## YCu2Ge2 [I4/mmm], (100) surface, 8.0 Å film
GGA-PBE results
DOS within ~0.2 eV of E<sub>F</sub>: 0.489 states/eV per atom

## φ-AgIn2 [I4/mcm], (101) surface, 11.1 Å film
DFT-LDA results
remark: doubtful
DOS within ~0.2 eV of E<sub>F</sub>: 0.388 states/eV per atom

## CrNbC<sub>2</sub>, film, in (11-20) orientation,, with a thickness of about 7 Å, orientation given in the ordered crystal's own axes
r²SCAN results
remark: doubtful
DOS within ~0.2 eV of E<sub>F</sub>: 0.742 states/eV per atom

## BaNbMnAs2 [I-4m2], (100) surface, 6.0 Å film
GGA-PBEsol results
DOS within ~0.2 eV of E<sub>F</sub>: 0.584 states/eV per atom
maximum site-projected spin moment: 3.222 μ_B

## RuPdGe<sub>2</sub> [P2<sub>1</sub>, No. 4]
GGA-PBEsol results
remark: doubtful
DOS within ~0.2 eV of E<sub>F</sub>: 0.173 states/eV per atom

## GST124 (GeSb<sub>2</sub>Te<sub>4</sub>) [R-3m, No. 166], (10-11) facet, 7.6 Å thick film
r²SCAN results
DOS within ~0.2 eV of E<sub>F</sub>: 0.502 states/eV per atom

## ordered Ta<sub>0.5</sub>Nb<sub>0.5</sub>C(1 1 0) slab [P4/mmm, No. 123], 8.9 Å thick film
vdW-DF-cx results
DOS within ~0.2 eV of E<sub>F</sub>: 0.383 states/eV per atom

## AgInSn(11-20) slab [P3m1, No. 156], 5.2 Å thick film
GGA-PBEsol results
remark: doubtful
DOS within ~0.2 eV of E<sub>F</sub>: 0.400 states/eV per atom

## Na2AgSn [P63/mmc], (10-10) surface, 12.6 Å film
GGA-PBE results
DOS within ~0.2 eV of E<sub>F</sub>: 0.526 states/eV per atom

## Au<sub>3</sub>Ag(0 1 0) slab [C2/m, No. 12], 7.2 Å thick film
GGA-PBEsol results
DOS within ~0.2 eV of E<sub>F</sub>: 0.300 states/eV per atom

## ThRh<sub>2</sub>Si<sub>2</sub>(1 0 0) slab [I4/mmm, No. 139], 8.1 Å thick film
r2SCAN+SOC results
remark: doubtful
DOS within ~0.2 eV of E<sub>F</sub>: 0.403 states/eV per atom

## iron (Fe), film, in (111) orientation,, around 7 Å in thickness
GGA-PBEsol results
DOS within ~0.2 eV of E<sub>F</sub>: 1.312 states/eV per atom
spin polarization near the Fermi level: 10.52 %
maximum site-projected spin moment: 2.725 μ_B

## Zr<sub>2</sub>Sn<sub>2</sub>SSe<sub>7</sub> [Cm, No. 8], nanosheet, 2-layer
DFT-LDA results
DOS within ~0.2 eV of E<sub>F</sub>: 0.232 states/eV per atom

## V<sub>2</sub>CSi [R-3m, No. 166]
GGA-PBE results
DOS within ~0.2 eV of E<sub>F</sub>: 0.960 states/eV per atom
mean Fermi speed: 2.879 10⁵ m/s

## TaWMo, film, in (100) orientation,, about 8 Å thick, orientation given in the ordered crystal's axes, with niobium in place of the outermost molybdenum
r²SCAN results
DOS within ~0.2 eV of E<sub>F</sub>: 1.013 states/eV per atom

## PbSi<sub>2</sub>Ge<sub>3</sub>(0 1 0) slab [Imm2, No. 44], 6.1 Å thick film
r²SCAN results
DOS within ~0.2 eV of E<sub>F</sub>: 0.249 states/eV per atom